Q: What does HSE give for the (01-12) surface of Ba3MnNb2O9 (P-3m1) (ending in half a plane of O over BaNbO, from the bulk band edges)?
A: The E_vac − E_CBM is 2.10 eV.

Task: estimate the HSE result for the (010) orthorhombic SnP2N4 surface (Cmm2, orthorhombic) (outermost layer a half layer of SnN2, subsurface 2 P, from the bulk band edges).
Answer: E_vac − E_CBM 2.39 eV

Task: estimate the r²SCAN result for a (101)-oriented surface of baryte (BaSO4) (outermost layer Ba, subsurface 2 O, from the bulk band edges).
Answer: E_vac − E_CBM -1.19 eV

Task: estimate the HSE result for the (010) triclinic PrMoO4Br surface (P-1, triclinic) (outermost layer O, subsurface Br, from the bulk band edges) (remark: 4f levels left out).
Answer: E_vac − E_CBM 4.64 eV

Task: estimate the HSE result for the (110) orthorhombic MgAlF5 surface (Immm, orthorhombic) (outermost layer a half layer of F, subsurface F and MgAlF2, from the bulk band edges).
Answer: E_vac − E_CBM 1.91 eV

Q: What does HSE give for the (110) monoclinic AlCl3 surface (C2/m, monoclinic) (outermost layer Cl, subsurface Cl and Al, from the bulk band edges)?
A: The E_vac − E_CBM is 3.04 eV.

Task: estimate the r²SCAN result for the (010) monoclinic CaMgSi2O6 surface (C2/c, monoclinic) (outermost layer Mg, subsurface 2 O, from the bulk band edges).
Answer: E_vac − E_CBM 2.46 eV

Q: What does HSE give for the (10-11) hexagonal BaNbO3 surface (P63/mmc, hexagonal) (outermost layer BaO3, subsurface BaO, from the bulk band edges)?
A: The E_vac − E_CBM is 2.01 eV.